Computed values

1. tetragonal AgMg₂BaGe [I4mm]: r2SCAN (ρλ)_c 19.72 10⁻¹⁶ Ω m²
2. tetragonal Al₅In [P4/mmm]: r2SCAN (ρλ)_c 6.418 10⁻¹⁶ Ω m²
3. tetragonal LaSr [P4/nmm], cell parameters taken from CaLa: PBEsol (ρλ)_c 57.79 10⁻¹⁶ Ω m²
4. tetragonal InLa₂Si [P4/mmm], cell parameters taken from La₂InGa: PBEsol (ρλ)_c 20.48 10⁻¹⁶ Ω m²
5. CaLaPd2As2 [P-3m1]: PBEsol (ρλ)_c 492.7 10⁻¹⁶ Ω m², Poisson's ratio (Voigt–Reuss–Hill average) 0.318, polycrystalline longitudinal sound velocity 4.351 km/s, polycrystalline shear wave velocity 2.249 km/s, θD from the mean sound velocity 270.9 K
6. tetragonal ordered Zr₂Al₀.₅Ga₀.₅ [I422]: r2SCAN (ρλ)_c 10.63 10⁻¹⁶ Ω m²
7. trigonal ZnCo₂TiGe₂ [P3̄m1], cell parameters taken from ScCo₂ZnGe₂: r2SCAN (ρλ)_c 13.74 10⁻¹⁶ Ω m²
8. Cu2In [R3m], on the lattice of Ag2In: BEEF-vdW (ρλ)_c 11.53 10⁻¹⁶ Ω m²